DFT results

formula & symmetry & case & theory & theoretical E$_{g}$^dir [eV] \\
\hline
SnAl$_{2}$HfO$_{6}$ & P4/mmm & at 4 gigapascals & mBJ & 2.842 \\
BaSnBr$_{4}$ & P4/nmm & constrained to the PbSnBr$_{4}$ lattice & rVV10 & 2.550 \\